Simulation summary

formula; space group; case; functional; remark; mean distance from Li to 3 Se neighbours (for the defect's Li, 64-site cell, one k-point) [Å]
zinc-blende ZnSe; F-43m; Li on Zn's site next to a vacancy of Se, charge -1, C3v symmetry; RPBE at r2SCAN's lattice; the structure may be metastable in r2SCAN; 2.470